Calculated properties

Compound, System, Method, Remark, Energy relative to the polar Pca21 phase [meV per formula unit]
"P21/c Hf0.5Zr0.5O2 co-doped with 12.5% La and 6.25% Ge on the cation sublattice, charge-compensated by vacancies on 3.12% of O sites", "stress-free, one quasi-random Hf13Zr13La4Ge2O62 cell", PBEsol, not checked against measurements, 1.2
non-polar orthorhombic (Pbcn) Hf0.5Zr0.5O2 with Mg on 3.12% of the cation sites and compensating vacancies on 1.56% of the O sites, "stress-free, one quasi-random Zr16Hf15MgO63 cell", PBEsol, not checked against measurements, 96.9
antipolar orthorhombic (Pbca) ZrO2 where Sn occupies 6.25% of the cation sites and uncompensated vacancies occupy 3.12% of the O sites, "stress-free, one quasi-random Zr30Sn2O62 cell", r²SCAN+rVV10, not checked against measurements, -8.4
"tetragonal (P42/nmc) ZrO2 with La on 12.5% of the cation sites, Si on 6.25% of the cation sites and compensating vacancies on 3.12% of the O sites", "stress-free, one quasi-random Zr26La4Si2O62 cell", HSE06 on r²SCAN+rVV10 geometries, "the same calculation in r2SCAN+rVV10 missed its lab check; the polar phase is strongly distorted; the tetragonal cell is distorted, and is tetragonal only on average", -61.4
"P42/nmc-phase ZrO2 whose cation sites are 18.8% Y and whose O sites are 4.69% vacant, the vacancies compensating the dopant", "stress-free, one quasi-random Zr26Y6O61 cell", PBEsol, the same calculation in r2SCAN+rVV10 missed its lab check; the polar phase is strongly distorted; a more distorted form of the stress-free polar phase is lower; nearer to cubic than to tetragonal, -69.2
"Ba:HfO2 in the non-polar Pbcn phase, with Ba on 3.12% of cation sites and compensating V_O on 1.56% of O sites", "stress-free, one quasi-random Hf31BaO63 cell", HSE06 on r²SCAN+rVV10 geometries, not checked against measurements, 8.4
monoclinic (P21/c) HfO2 with La on 12.5% of the cation sites and W on 6.25% of the cation sites, "stress-free, one quasi-random Hf26La4W2O64 cell", PBEsol, not checked against measurements; the monoclinic phase is strongly distorted, -36.8
"antipolar orthorhombic (Pbca) ZrO2 with Gd on 6.25% of the cation sites, Si on 3.12% of the cation sites and compensating vacancies on 1.56% of the O sites", "stress-free, one quasi-random Zr29Gd2SiO63 cell", LDA, not checked against measurements, -4.3
"P21/c Hf0.5Zr0.5O2 co-doped with 12.5% Al and 6.25% Ge on the cation sublattice, charge-compensated by vacancies on 3.12% of O sites", "stress-free, one quasi-random Hf13Zr13Al4Ge2O62 cell", PBEsol, not checked against measurements; the polar phase is strongly distorted, -76.1
"P42/nmc-phase Hf0.5Zr0.5O2 whose cation sites are 9.38% Co and whose O sites are 4.69% vacant, the vacancies compensating the dopant", "stress-free, one quasi-random Zr15Hf14Co3O61 cell", r²SCAN+rVV10, this method missed its lab check, -23.3
antipolar Pbca polymorph of Hf0.5Zr0.5O2 co-substituted with gadolinium (12.5% of metal sites) and silicon (6.25% of metal sites) and compensated by oxygen vacancies (3.12% of oxygen sites), "stress-free, one quasi-random Hf13Zr13Gd4Si2O62 cell", r²SCAN+rVV10, not checked against measurements; a more distorted form of the stress-free polar phase is lower, 8.5
antipolar orthorhombic (Pbca) HfO2 with Sn on 12.5% of the cation sites, "stress-free, one quasi-random Hf28Sn4O64 cell", r²SCAN+rVV10, not checked against measurements, -16.9
"P21/c ZrO2 co-doped with 12.5% Gd and 6.25% Ge on the cation sublattice, charge-compensated by vacancies on 3.12% of O sites", "stress-free, one quasi-random Zr26Gd4Ge2O62 cell", r²SCAN+rVV10, not checked against measurements; the polar phase is strongly distorted, 10.5
antipolar Pbca polymorph of ZrO2 co-substituted with aluminum (3.12% of metal sites) and gallium (3.12% of metal sites) and compensated by oxygen vacancies (1.56% of oxygen sites), "stress-free, one quasi-random Zr30AlGaO63 cell", PBEsol, not checked against measurements, 3.5
antipolar orthorhombic Pbca Hf0.75Zr0.25O2, "stress-free, one quasi-random Hf24Zr8O64 cell", LDA, not checked against measurements, -17.3
"P21/c HfO2 co-doped with 6.25% Y and 3.12% Ti on the cation sublattice, charge-compensated by vacancies on 1.56% of O sites", "stress-free, one quasi-random Hf29Y2TiO63 cell", r2SCAN, not checked against measurements, -57.1
"HfO2 + 9.38 at.% Pb (cation basis), orthorhombic Pbca, antipolar, with 4.69% of O sites empty to balance the dopant charge", "stress-free, one quasi-random Hf29Pb3O61 cell", PBEsol, not checked against measurements, -6.3
antipolar orthorhombic (Pbca) ZrO2 with Y on 6.25% of the cation sites and F on 3.12% of the anion sites, "stress-free, one quasi-random Zr30Y2O62F2 cell", LDA, not checked against measurements, -11.1
"Hf0.5Zr0.5O2 with the monoclinic P21/c structure, N incorporated on 6.25% of anion sites, O-site vacancies (3.12%) providing charge compensation", "stress-free, one quasi-random Hf16Zr16O58N4 cell", r2SCAN, not checked against measurements, -59.7
"HfO2 + 18.8 at.% Ga (cation basis), orthorhombic Pbca, antipolar, with 4.69% of O sites empty to balance the dopant charge", "stress-free, one quasi-random Hf26Ga6O61 cell", r2SCAN, not checked against measurements, -4.8
monoclinic Hf0.5Zr0.5O2 (P21/c) alloyed with Ge at 18.8% of the metal sites, "stress-free, one quasi-random Hf13Zr13Ge6O64 cell", r²SCAN+rVV10, not checked against measurements; the polar phase is strongly distorted; the monoclinic phase is strongly distorted, -33.7
t-Hf0.5Zr0.5O2 (space group P42/nmc) with 3.12% Ge on cation sites and 3.12% uncompensated V_O per O site, "stress-free, one quasi-random Zr16Hf15GeO62 cell", LDA, the same calculation in r2SCAN+rVV10 missed its lab check, 9.6
"ZrO2 in the monoclinic P21/c phase, La substituting on 12.5% of cation sites and F on 6.25% of anion sites", "stress-free, one quasi-random Zr28La4O60F4 cell", LDA, not checked against measurements, -15.4
"P42/nmc-phase Hf0.5Zr0.5O2 whose cation sites are 18.8% Yb and whose O sites are 4.69% vacant, the vacancies compensating the dopant", "stress-free, one quasi-random Hf13Zr13Yb6O61 cell", LDA, the same calculation in r2SCAN+rVV10 missed its lab check; the polar phase is strongly distorted; nearer to cubic than to tetragonal, -62.3
antipolar Pbca polymorph of ZrO2 co-substituted with gadolinium (12.5% of metal sites) and titanium (6.25% of metal sites) and compensated by oxygen vacancies (3.12% of oxygen sites), "stress-free, one quasi-random Zr26Gd4Ti2O62 cell", r²SCAN+rVV10, not checked against measurements; the polar phase is strongly distorted, 1.6
non-polar orthorhombic (Pbcn) HfO2 with Zr on 25% of the cation sites, "stress-free, one quasi-random Hf24Zr8O64 cell", LDA, not checked against measurements, 134.0
"tetragonal (P42/nmc) ZrO2 with Gd on 6.25% of the cation sites, Ce on 3.12% of the cation sites and compensating vacancies on 1.56% of the O sites", "stress-free, one quasi-random Zr29Gd2CeO63 cell", LDA, the same calculation in r2SCAN+rVV10 missed its lab check, -24.9
"(Sc, Ta)-codoped t-ZrO2 (P42/nmc) with dopants on 6.25% and 6.25% of cation sites, respectively", "stress-free, one quasi-random Zr28Sc2Ta2O64 cell", PBEsol, the same calculation in r2SCAN+rVV10 missed its lab check, 32.7
tetragonal (P42/nmc) HfO2 with Ca on 6.25% of the cation sites and Mo on 6.25% of the cation sites, "stress-free, one quasi-random Hf28Ca2Mo2O64 cell", HSE06 on r²SCAN+rVV10 geometries, "the same calculation in r2SCAN+rVV10 missed its lab check; the tetragonal cell is distorted, and is tetragonal only on average", -5.7
antipolar orthorhombic Hf0.5Zr0.5O2 (Pbca) with 6.25% of the cations replaced by La and 3.12% of the anions by F, "stress-free, one quasi-random Hf15Zr15La2O62F2 cell", r²SCAN+rVV10, not checked against measurements, -9.2
"(Lu, Nb)-codoped t-HfO2 (P42/nmc) with dopants on 12.5% and 12.5% of cation sites, respectively", "stress-free, one quasi-random Hf24Lu4Nb4O64 cell", r²SCAN+rVV10, this method missed its lab check, 26.7
"HfO2 + 6.25 at.% Fe (cation basis), orthorhombic Pbca, antipolar, with 1.56% of O sites empty to balance the dopant charge", "stress-free, one quasi-random Hf30Fe2O63 cell", PBEsol, not checked against measurements, -10.5